Calculated properties

dichloro(tetramethylethylenediamine)cobalt adsorbed on hydroxylated α-Al2O3(0001), with 15.3 bridging OH per nm², coverage 0.73 per nm², intact / r2SCAN+rVV10 (remark: not checked against measurements) / adsorption energy (negative if bound): -1.11 eV
SiH₄ on the (110) surface of molybdenum precovered with 3.6 bromine atoms per nm², 1.12 nm² surface supercell / optB88-vdW//rev-vdW-DF2 (remark: the same calculation in rev-vdW-DF2 missed its lab check on clean surfaces; an adsorbed state may be short-lived; it may split as it lands) / adsorption energy (negative if bound): -1.99 eV / change in adsorption energy from the clean surface (positive if weaker): 0.27 eV